- EuICl in Pnma, orthorhombic: r²SCAN+rVV10 theoretical smallest direct band-gap energy E$_{g}$,dir 1.08 eV, bandgap calculated with spin–orbit coupling (SOC) 0.80 eV
- Rb$_{3}$CuHg$_{2}$Cl$_{9}$ in C2/m, monoclinic: r²SCAN+U+rVV10 volume per atom 26.9 Å³ per atom